First-principles data

compound & space group & system & theory & remark & result \\
\hline
PtNi6 & C2/m & no spin & LDA & doubtful & density of states within about 0.4 eV of the Fermi level 1.966 states/eV per atom \\
FeMo2 & P-3m1 & P-3m1 ordering, 42% unlike pairs & PBEsol & - & density of states within about 0.4 eV of the Fermi level 0.905 states/eV per atom; spin polarisation near the Fermi level 8.25 %; largest spin moment on one atom 2.096 μB; energy relative to the P-3m1 order with 67% unlike pairs -18.83 meV/atom \\
WRe3STe7 & Pm & - & r²SCAN & - & density of states within about 0.4 eV of the Fermi level 0.398 states/eV per atom \\
Nb2MoO6 & P4_2/mnm & -2.25% [001] uniaxial strain, lateral dimensions fixed & r²SCAN & - & density of states within about 0.4 eV of the Fermi level 0.350 states/eV per atom; energy relative to the unstrained cell 7.856 meV/atom; uniaxial stress, positive in tension -9.586 GPa \\
HfPtSe4 & P-3m1 & - & r²SCAN+rVV10 & - & density of states within about 0.4 eV of the Fermi level 0.115 states/eV per atom \\
Mn4O5 & Cmcm & - & r²SCAN & not the ground state & density of states within about 0.4 eV of the Fermi level 0.350 states/eV per atom; spin polarisation near the Fermi level 94.22 %; largest spin moment on one atom 4.119 μB \\
Li13Sn5 & P-3m1 & uniaxial strain ∥ [1-100]: -1.6% & r²SCAN & - & density of states within about 0.4 eV of the Fermi level 0.175 states/eV per atom; energy relative to the unstrained cell 1.028 meV/atom; uniaxial stress, positive in tension -1.091 GPa \\
WTa3O8 & Cmmm & - & PBE & - & density of states within about 0.4 eV of the Fermi level 0.444 states/eV per atom \\
Si8C7Ge & Pm & -2.4% uniaxial strain along [001] & PBE & - & density of states within about 0.4 eV of the Fermi level 0.073 states/eV per atom; energy relative to the unstrained cell 8.623 meV/atom; uniaxial stress, positive in tension -9.533 GPa \\
ThTiB4 & Cmmm & - & WC & - & density of states within about 0.4 eV of the Fermi level 0.339 states/eV per atom \\
TiMo2NbO8 & C2/m & - & BLYP & not the ground state & density of states within about 0.4 eV of the Fermi level 0.588 states/eV per atom; spin polarisation near the Fermi level 15.81 %; largest spin moment on one atom 0.714 μB \\
TaWS2Se2 & P3m1 & - & LDA & - & density of states within about 0.4 eV of the Fermi level 0.347 states/eV per atom \\
InB7P5As3 & Cm & - & PBEsol & - & density of states within about 0.4 eV of the Fermi level 0.060 states/eV per atom \\
In2SbBi & P4mm & - & PBE+D3(BJ) & doubtful & density of states within about 0.4 eV of the Fermi level 0.280 states/eV per atom \\
NiS & F-43m & - & PBE & - & density of states within about 0.4 eV of the Fermi level 1.046 states/eV per atom; highest zone-centre vibration of the computed cell 332.2 cm⁻¹ \\
Ti3CoSi8 & Pm-3m & at the lattice parameters of CoNi3Si8 & PBEsol & - & density of states within about 0.4 eV of the Fermi level 0.568 states/eV per atom \\
SbBN2 & Cm & at 12 GPa & rev-vdW-DF2 & - & density of states within about 0.4 eV of the Fermi level 0.189 states/eV per atom \\
NbZrGe2Si8 & Amm2 & - & r²SCAN & - & density of states within about 0.4 eV of the Fermi level 0.307 states/eV per atom \\
Ta5P6 & P6_3/mcm & - & LDA & - & density of states within about 0.4 eV of the Fermi level 0.424 states/eV per atom \\
Co5Pd3Ga2Ge2 & Pmm2 & at 4.5 GPa & RPBE & - & density of states within about 0.4 eV of the Fermi level 0.950 states/eV per atom; spin polarisation near the Fermi level -40.62 %; largest spin moment on one atom 1.098 μB \\
TaVN2 & P3m1 & -3% [0001] uniaxial strain, lateral dimensions fixed & WC & - & density of states within about 0.4 eV of the Fermi level 0.530 states/eV per atom \\
Al4ZrC4 & P-3m1 & uniaxial strain ∥ [1-100]: +2% & LDA & - & density of states within about 0.4 eV of the Fermi level 0.119 states/eV per atom \\
MoNbS3Se & P-6m2 & - & SCAN & doubtful: the average over energy may be far from the value at the Fermi level itself, and can even change the other way & density of states within about 0.4 eV of the Fermi level 0.351 states/eV per atom \\
LiFe6SnGe3 & R3m & (0001)-plane biaxial strain: -2.4% & PBEsol & - & density of states within about 0.4 eV of the Fermi level 0.736 states/eV per atom; spin polarisation near the Fermi level -50.91 %; largest spin moment on one atom 1.659 μB; energy relative to the unstrained cell 15.47 meV/atom; mean in-plane stress, positive in tension -8.650 GPa \\